First-principles data

According to rev-vdW-DF2, the band of the symmetric Si-O stretch of O bonded to two Si (mixed with the motion of the slab's own bonds; skeletal bend at Si bonded to C and three O; one mode per cell) at the reacting site after the step O-H* + SiPh(OMe)3 → O-SiPh(OMe)2* + MeOH on α-cristobalite SiO2(101) with 4.9 single silanols per nm² (1.6 nm² cell) (remark: not checked against measurements; the product may have lower forms; less sure, as it couples to atoms that were held) has an infrared intensity per cell for polarization perpendicular to the surface of 0.1 km/mol.
At the r2SCAN with HSE06 band edges level, aluminum incorporated on the lead sublattice in orthorhombic ZrPbO3 (on the 4h site with 8 O neighbours at a mean 2.73 Å, elemental reservoirs) (remark: not checked against measurements) shows a formation energy with the Fermi level at midgap of -2.56 eV and a most stable charge state with the Fermi level at midgap of 1 e.
At the r2SCAN-D4//ωB97M-V level, the gas-phase reaction Ni(Me-amd)2 → NiH(Me-amd) + CH3NC(CH3)NCH2 (Me-amd: N,N'-dimethylacetamidinate) (remark: the same calculation in ωB97M-V missed its lab check on main-group barriers; the saddle lies below the separated products; a bond opens before this saddle, over an unknown barrier; the products need a change of spin) shows a one-step enthalpy of activation, 298 K of 109.5 kJ/mol.
At the r2SCAN-D4//ωB97X-D3(BJ) level, the gas-phase dissociative electron attachment e⁻ + La(tBu)Cl2 → LaCl2 + tBu⁻ (remark: not checked against measurements) shows an Eth (thermochemical, 0 K) of 2.49 eV.
According to HSE06 on r2SCAN geometries, a Zn atom (bonded to 3 O; 2.66 Å from the defect) at an O vacancy holding one H (charge -1; as H on metal; the missing O was bonded to 1 Ga and 3 Zn; nearest metals Zn at 2.0 Å, Ga at 2.2 Å, Zn at 2.5 Å, Zn at 2.5 Å and Zn at 2.7 Å) in low-density non-crystalline InGaZnO4 (mass density 5.53 g/cm³) (remark: such values missed their lab check; a learned potential made the glass; it may ionize in a larger cell; metals trap two of the electrons, and in HSE06 such forms are almost never as stable as charge +1) has a C_Q (e²qQ/h) of ⁶⁷Zn of -19.3 MHz.
According to r2SCAN+rVV10, a short-circuited metal-insulator-metal stack (metal: Cu(111), insulator: wurtzite AlN(0001)) (film: 8 cation layers, single domain, electrodes: FCC Cu strained to film, interfaces: abrupt, layer numbering: ascending in the direction of P) (remark: not checked against measurements) has an average cation Bader charge in cation layer 1 of 2.41 e, an average cation Bader charge in cation layer 2 of 2.41 e, an average cation Bader charge in cation layer 3 of 2.41 e, an average cation Bader charge in cation layer 4 of 2.41 e, an average cation Bader charge in cation layer 5 of 2.41 e and an average cation Bader charge in cation layer 6 of 2.41 e.
According to r2SCAN+rVV10//rev-vdW-DF2, the reaction NH3* + F* → NH2* + HF* on Mo(110) precovered with 10.7 F per nm² (1.12 nm² cell) (remark: the same calculation in rev-vdW-DF2 missed its lab check on clean surfaces' barriers; an adsorbed state may be short-lived; the layer has a lower arrangement that the search missed; the layer rearranges into a higher form than its reference, and a lower one may exist) has a reverse activation barrier from the separately adsorbed products of 0.43 eV.
At the r2SCAN+rVV10 level, the reaction Si-CH3 + NH3 → Si-NH2 + CH4 of one molecule with one Si-CH3 bond in hydrogenated amorphous silicon carbide (SiC:H) with 42% H (modelled as Si40C44H60) (at one 1.89 Å bond picked as typical, with the attacked Si bonded to 4 C, and the leaving C to 3 H and 1 Si at angles of 104°, 109° and 122° to the bond) (remark: the glass is a bond-switching model) shows a ZPE correction to the energy of the reactant complex (relative to the isolated molecule and pristine glass) of 0.04 eV, a zero-point vibrational energy (ZPVE) correction to the saddle-point energy relative to the free molecule and the gas-free glass of -0.02 eV and a change in zero-point energy on reaction, from the free gas and the empty glass to the reacted glass and the free by-product of -0.01 eV.
According to harmonic transition-state theory on RPBE//rev-vdW-DF2, the reaction cyclo[CH2CH2CH2CH2CH2]* → cyclo[CH2CH2CH2CH2CH]* + H* on Si-terminated TiSi(210) (axes b < c < a) has a common logarithm of the rate constant of the back reaction in s⁻¹ per site, at 300 °C and unit coverages of 8.0 and a log10 of the reaction probability per gas-surface collision at 300 °C of -17.0.
At the GGA-PBEsol level, the surface step with line direction [1-10] on the (110) plane of WSi2 (C11b structure, unreconstructed, one layer high, from the vicinal (1 1 -1) surface with terraces 7.8 Å wide, third lowest-energy edge termination in PBEsol at midway chemical potentials, whose least coordinated atom is W with 5 neighbours, with 1 fewer Si atom per period than the crystal and its terraces would have) shows a drop in ledge energy per repeat length on geometry optimization of 265 meV, a number of extra broken bonds per step period relative to the terraces (3.13 Å cutoff) of 4, a periodicity L along the step direction of 4.53 angstrom and a h_step of 2.27 angstrom.
According to HSE06 on r2SCAN+rVV10 geometries, HfO2 in the tetragonal P42/nmc structure with Bi replacing 6.25% of the cations, charge-balanced by vacancies on 1.56% of the O sites (no applied stress, one SQS realization with cell contents Hf30Bi2O63) (remark: not checked against measurements; the tetragonal cell is distorted, and is tetragonal only on average) has a calculated energy band gap (counting any defect levels) of 4.63 eV.
At the ωB97M-V/C-PCM//B3LYP-D4 level, the aqueous NH2OH + Si(OH)3(OAl(OH)2(H2O)) reaction that gives Al(OH)2(ONH2)(H2O) + Si(OH)4 (undissociated species, c = 1 mol/L, pure H2O as implicit solvent only) (remark: checked against only a few measurements) shows a ΔrG(25 °C) of -4.9 kJ/mol.
According to PBEsol ΔSCF on r2SCAN+rVV10 geometries, a surface Hf atom (bonded to 6 O, and to Cl of the adsorbate; 1.4 Å below the adsorbate-free surface's top heavy atom; one of 3 alike) beside intact adsorbed TiCl4 on clean (-111) face of HfO2 in the monoclinic phase (surface coverage 0.76 nm⁻²) (remark: its lab check passed, but had no case like this; less sure for a transition metal in a compound) has a Hf 4f7/2 CLS relative to the substrate component of 0.12 eV.
At the rev-vdW-DF2 level, the reaction 1/2 [RuF5]2(g) + 9/8 Si2H6(g) → RuSi(s) + 5/4 SiF4(g) + 27/8 H2(g) (remark: this method missed its lab check, putting depositions too far uphill) shows a reaction energy without zero-point or thermal corrections of -11.43 eV, a free energy change of the reaction at 200 °C, 1 bar of each gas of -13.02 eV, a free energy change of the reaction at 300 °C, 1 bar of each gas of -13.32 eV and a free energy change of the reaction at 400 °C, 1 bar of each gas of -13.62 eV.
According to rev-vdW-DF2, an ordered monolayer of the carboxylic acid C11H5F17O2 (R-COOH → RCOO* + H*, R = 1H,1H,2H,2H-perfluorodecyl, H* on a surface anion) on adsorbate-free anatase TiO2(101) (3.45 molecules per square nanometre, with 2 in the computational cell) (remark: this kind of calculation missed its lab check; such changes were mostly too negative) has a WF shift vs. uncoated substrate (flat-band vacuum-level step) of 0.53 eV.
At the r2SCAN+rVV10 level, Pca2₁ Hf0.5Zr0.5O2 with 6.25% Nb on cation sites and 3.12% N on anion sites (no applied stress, one SQS realization with cell contents Hf15Zr15Nb2O62N2) shows an average effective coordination number of O of 3.4, an average length of bonds to O of 2.133 angstrom, an average effective coordination number of N of 3.3 and an average length of bonds to N of 2.082 angstrom.
At the rev-vdW-DF2 with HSE06 band edges level, Ti on Be's site in wurtzite BeO (P63mc) (with the pure elements as reservoirs) (remark: not checked against measurements) shows a formation energy with the Fermi level at midgap of 3.96 eV and a most stable charge state with the Fermi level at midgap of 1 e.
According to r2SCAN + Landauer transport, the CsCl-type RuAl Σ3 (111)[1-10] symmetric tilt boundary with Mn replacing Al (solute coverage 3.24 atoms/nm²) (remark: this method missed its lab check on pure metals' clean boundaries; the solute hardly binds there; the solute's site lies off the boundary plane; what a magnetic solute adds depends strongly on the functional; may not be converged) has a spin-up specific resistance of 4.02 fΩ m² and a spin-resolved specific resistance (spin down) of 2.94 fΩ m².
According to RPBE//rev-vdW-DF2, the reaction Co(iPr-dad)2(g) + 3/2 SiH3Cl(g) → CoSi(s) + 2 CH3CH(CH3)NCCHNC(CH3)CH3(g) + 1/2 SiHCl3(g) + 4 H2(g) (iPr-dad: 1,4-diisopropyl-1,4-diazabutadiene) (remark: this method missed its lab check, putting depositions too far uphill) has a reaction energy without zero-point or thermal corrections of 1.28 eV, a free energy change of the reaction at 200 °C, 1 bar of each gas of -2.14 eV, a free energy change of the reaction at 300 °C, 1 bar of each gas of -2.73 eV and a free energy change of the reaction at 400 °C, 1 bar of each gas of -3.33 eV.
At the r2SCAN+rVV10//rev-vdW-DF2 level, MoI2* + H* → MoI* + HI* on the Mo/N-terminated β-Mo2N(001) surface (remark: this method puts whole depositions too far uphill; the program warned about an electronic state) shows a ΔE of reaction with adsorbates at infinite separation of 2.45 eV.
According to r2SCAN+rVV10 + transition-state theory with a kT/h prefactor, V_O near the a-SiO2/a-InGaZnO4 interface, model 2 (5.4 Å into the amorphous SiO2 from interface 1, total charge 0, reaction: Si-Si + HCl → Si-Cl + H-Si) (remark: one path at one site in one model; may include a change elsewhere in the stack; not checked against measurements) has a log10(k_forward [s⁻¹]), ZPE included, at 125 °C of -7.6, a log10(k_forward [s⁻¹]), ZPE included, at 400 °C of 1.0, a log10 of the ZPE-corrected reverse rate constant in s⁻¹ at 125 °C of -2.9 and a log10 of the ZPE-corrected reverse rate constant in s⁻¹ at 400 °C of 3.8.
At the ωB97M-V/SMD//B3LYP-D4 level, the second transition state for B–N bond cleavage by aqueous F⁻ in the SiBN cluster model B(OH)2-NHSiH3 (3 further explicit waters, etchant at 1 mol/L, associative path; at this point: H transfer) shows a Wiberg index of the scissile B–N bond to the leaving group of 0.67, a q_IAO(central B) of 0.91 e and an IAO-derived partial atomic charge on the N being displaced of -0.94 e.
At the GGA-PBEsol level, polar orthorhombic (Pca21) HfO2 with Eu on 12.5% of the cation sites and compensating vacancies on 3.12% of the O sites (no applied stress, one SQS realization with cell contents Hf28Eu4O62) (remark: not checked against measurements; 4f levels left out) shows a calculated energy band gap (counting any defect levels) of 3.80 eV.
According to PBEsol on rescaled r2SCAN geometries, a freestanding 0.8-nm-diameter nanowire oriented along the [0001] direction of Ru (P6_3/mmc) (16 atoms in one repeat length) (remark: this method missed its lab check on elements' work functions) has a Φ of 4.56 eV.
At the rev-vdW-DF2 level, Co(0001) with adsorbed N2O and no other surface species or termination layer (undissociated, 1.19 molecules/nm²) (remark: at best metastable, as a reacted form is lower in r2SCAN+rVV10) shows a shortest interfacial N-Co bond, adsorbate N to substrate Co of 1.86 angstrom.
According to HSE06 + Boltzmann transport with a constant mean free path, InRhLi2 (F-43m) (r2SCAN-optimized geometry) (remark: the same calculation in r2SCAN missed its lab check; the mean Hall coefficient's sign depends on the scattering that is assumed) has an initial slope dρ_H/dB of the ordinary Hall resistivity at 295 K (negative if electron-like) of -0.314 ×10⁻¹⁰ m³/C.
According to PBEsol ΔSCF on HSE06 geometries, a Si atom (bonded to 4 O at 1.53 to 1.69 Å; 1.5 Å from the defect's centre; 3.0 Å into the amorphous SiO2 from the interface) at an O dangling bond (backed by one Si) (charge -1; 3.6 Å into the amorphous SiO2 from the interface) in a stack of model structure 2 for the SiO2-on-Si(110) system (remark: atoms' shifts narrowly missed their lab check; one small model of the interface; the frozen core made Si's shifts 12% too large in test molecules) has a Si 2p BE shift vs. the same atom without the defect of -2.33 eV, an initial-state part of the defect-induced Si 2p BE shift (same atom, with vs. without the defect) of -2.25 eV and a final-state component of the Si 2p CLS vs. the same atom in the defect-free cell of -0.08 eV.
According to r2SCAN+rVV10//PBE0-D3(BJ), the gas-phase reaction SiH3CH2CHCH2 → SiH3CHCHCH2 + H (remark: not checked against measurements) has a reaction enthalpy at 298 K of 330.1 kJ/mol.
According to HSE06-D3(BJ)//r2SCAN+rVV10, the etch step (*Ge)3GeCl + H(g) → (*Ge)2GeHCl + *Ge• (H• breaking the Ge-Ge back bond) on Ge(111) with one Cl bonded to every outermost Ge atom (lateral cell area of 1.25 nm²) (remark: this method missed its lab check on barriers; its electronic state is in doubt; semilocal DFT tends to lower or remove radicals' barriers; the saddle may be that of another motion) has a reverse barrier of 0.77 eV.
According to r2SCAN meta-GGA, an O atom (bonded to 1 In and 3 Ga; 2.87 Å from the defect) at interstitial H (charge -1; as H on metal; nearest metals In at 1.9 Å, In at 1.9 Å, Ga at 2.7 Å, Ga at 2.8 Å and Ga at 3.3 Å) in amorphous oxide of In and Ga in the atomic ratio 1:2 (remark: not checked against measurements; a learned potential made the glass; usually not the lowest form at this charge; without the cell's charged background, about 0.2 eV higher per unit of positive charge; with the core hole its sign may differ) has an O 1s binding energy shift in the initial-state approximation, relative to the O mean in the pristine film of 0.45 eV and an initial-state contribution to the O 1s binding energy shift, referenced to the same atom with no defect present of 0.27 eV.
According to r2SCAN (VASP), Sb_Si at the ISF on the (111) plane in SiC (F-43m) (charge q = +1, vs. the same site in the bulk on the polar fault's lower-energy side) (remark: not checked against measurements; uncertain by about 0.01 eV from the potential step across the fault) has a site energy at 0.3 Å from the fault center toward the cation face (hexagonal stacking) of 0.096 eV, a site energy at 2.2 Å from the fault center toward the anion face (hexagonal stacking) of 0.200 eV, an E_site at d = 2.8 Å from the fault center (cation-face side, cubic layer) of 0.024 eV, a site energy at 4.7 Å from the fault center toward the anion face (cubic stacking) of 0.251 eV and a site energy at 12.3 Å from the fault center toward the anion face (cubic stacking) of 0.245 eV.
At the ωB97M-V//ωB97X-D3(BJ) level, the gas-phase dissociation Mo(NtBu)2Br → Mo(NtBu)2 + Br (remark: not checked against measurements; a ground state's spin is unsure) shows a dissociation energy at 0 K of 4.08 eV.